Simulation summary

formula, symmetry, system, theory, calculated band gap [eV], experiment
hafnium germanate, I41/a, +2.4% axial strain in the [100] direction, MN15, 8.07, -
Ti2WAl3, R-3m, -, DFT-LDA, 0.00, -
ordered Cd0.4Hg0.2Zn0.4Se, R3m, -, DD-r²SCANH, 1.27, -
NaBiTe2, R-3m, -, HSE, 1.58, -
ordered NaMgAs0.5Sb0.5, P4mm, -, HSE, 1.38, -
Ti2ZrC, C2/m, -, GGA-PBEsol, 0.00, -
Zr3SiSe, Cmcm, -, HSE, 0.00, -
Ag2AlBO4, I-4, -, HSE, 2.47, -
LaNiZnGe, R3m, -, GGA-PBEsol, 0.00, -
LaAuZnAl2, I-4m2, -, HSE, 0.00, -
BaCaZnIn, F-43m, -, GGA-PBEsol, 0.00, -
KH3N3C3O3Cl, R3m, -, OFR2, 4.77, -
rock-salt CdS, Fm-3m, -, PBE0, 1.50, CdS (β): band gap 2.5 eV (single crystal)
AuSn2, Fm-3m, -, GGA-PBEsol, 0.00, "AuSn2 (Pbca): band gap 0 eV (a metal, no gap)"
BaCu2GaS4, I-42m, -, optB86b-vdW, 0.00, -
VB3, R-3m, -, DFT-LDA, 0.00, -
Mg2PtSi, P63/mmc, -, HISS, 0.00, -
CuAu-type copper indium sulfide, -, -, sX-LDA, 1.22, "CuInS2 (chalcopyrite): band gap 1.5 eV (direct, rounded value)"
Cu2NiSiO4, P2/m, +1.6% axial strain in the [001] direction, PBE0, 3.61, -
tungsten dinitride, P-6m2, -, optB86b-vdW, 1.10, -
NaAgPtBr6, P312, -, M06-SX, 2.23, -
KLiSe, P-6m2, -, r²SCAN, 2.71, -
AuNiIn, F-43m, -, BEEF-vdW, 0.00, -
MnFeB2, Amm2, -, optB88-vdW, 0.00, -
ordered Sr0.25Ca0.75Te0.5S0.5, Cmmm, "biaxial ε_∥ = -0.75%, (001) plane", r²SCANh+SOC, 2.58, -
magnesium tetraphosphide, P21/c, -, GGA-PBEsol, 0.35, -
CsYTeSe, R3m, -, HSEsol, 2.08, -
B3NP2, Imm2, +3.6% axial strain in the [001] direction, HSE, 1.58, -
RbSiH3, P21/m, -, rSCAN, 2.26, -
K2YO6I, Fm-3m, -, rVV10, 1.87, -
half-Heusler TiPtGe, F-43m, -, GW (G0W0 from HSE06), 1.45, -
KLiTe, P4/nmm, -, optB88-vdW, 2.60, -